Calculated properties

crystal, space group, case, method, remark, "vertical optical emission energy, defect to valence band, charge 0 before capture [eV]", "vertical valence-band-to-defect transition energy, initial charge +1 [eV]"
monoclinic HfO2, P21/c, "interstitial H next to interstitial N, net spin 1 μB at charge +1 and 0 μB at charge 0, in a metastable form at charge +1", HISS, one charge is never the lowest (negative U); the host also self-traps holes; such values missed their lab check, 0.26, 3.87